Crystal  Space group  Method  Remark  mh* (harmonic average over directions) [m_e]
ScGaO3  C2/m, No. 12  GGA-PBE  doubtful  1.411